DFT results

(101) face of alpha-cristobalite SiO2 carrying 4.9 hydroxyls per square nanometre as single silanols, surface Si atom (bonded to 3 O, and to O of the adsorbate; 1.4 Å below the adsorbate-free surface's top heavy atom) beside reacted atomic O (turned into HO2 (with OH from the slab, on Si)), coverage = 0.61/nm2 by PBEsol ΔSCF on r2SCAN+rVV10 geometries (remark: its lab check passed, but had no case like this; other products may be lower) => core-level Si 2p3/2 binding energy (from the vacuum level of the adsorbate-free surface, calibrated to one measured line) 108.42 eV, core-level Si 2p3/2 binding-energy shift (relative to the substrate's own line) 0.02 eV